With r²SCAN+rVV10, we obtain for the (001) surface of Cd3ZnTe4 [I-42m] (ending in half a plane of Cd over 2 Te) a surface formation energy of 0.49 J/m².
With r²SCAN with HSE06 band edges, we obtain for N on S's site in Cu2HgSnSeS3 [Cm] (site 2a at 0.89 0 0.77, in the growth that favours it most) a midgap formation energy of 3.18 eV.
With r²SCAN, we obtain for the (111) facet of α-elemental tin [Fd-3m] (outermost layer Sn, subsurface Sn) a surface relaxation Δz of the outer Sn atoms (relative to the slab center, outward positive) of 0.04 Å.
Calculations on the (100) facet of MgGaN [P4/nmm] (outermost layer MgGaN, subsurface MgGaN) with r²SCAN yield a surface formation energy of 1.41 J/m².
With HSE, we obtain for the (001) facet of ordered Ga₀.₅Al₀.₅P [P-4m2] (outermost layer a half-occupied layer of Ga, subsurface P, from the bulk band edges) an electron affinity of 3.29 eV.
Calculations on nickel(II) chromite [Ima2] with r²SCAN+U yield a first-neighbor distance r(Cr–O) of 1.97 Å and a first-neighbor distance r(Ni–O) of 1.97 Å.
With HSE, we obtain for Al_Zr–N_O in monoclinic zirconium(IV) oxide a (3+/2+) CTL above the VBM of 1.71 eV and a (3+/2+) CTL below the CBM of 3.50 eV.
Calculations on the (001) facet of Ca₂MnTa₂O₈ [C2/c] (outermost layer a half-occupied layer of O, subsurface a half-occupied layer of O, a half-occupied layer of O and O) with r²SCAN+U yield a local magnetic moment of the topmost Mn atoms of 4.11 μ_B.
With r²SCAN with HSE06 band edges, we obtain for S vacancy in Ag2SnGeS4 [Pmn21] (site 4b at 0.2 0.19 0.59, in the growth that favours it most) (remark: further charges may be stable) a midgap formation energy of 0.97 eV.
Calculations on the (011) facet of SrSn₄Te₅ [Immm] (outermost layer a half-occupied layer of Te, subsurface Sn, Te, Sn, Te and Sr) with r²SCAN+rVV10 yield a surface relaxation Δz of the outer Te atoms (relative to the slab center, outward positive) of 0.08 Å.
With r²SCAN+rVV10 with HSE06 band edges, we obtain for V_S in Ag₂SnTe₂S [Cmc2₁] (remark: further charges may be stable) an unpaired-electron count n_unp at a net charge of -1 of 1 and an unpaired-electron count n_unp at a net charge of -2 of 0.00.
With HSE, we obtain for interstitial N in Mg3MoN4 [Pmn21] (remark: further charges may be stable) a (0/1-) CTL above the VBM of 2.97 eV and a (0/1-) CTL below the CBM of 1.29 eV.